formula	space group	system	theory	density of states within about 0.2 eV of the Fermi level [states/eV per atom]
TiMo2	Cmmm	on the lattice of TiNb2	DFT-r2SCAN	1.264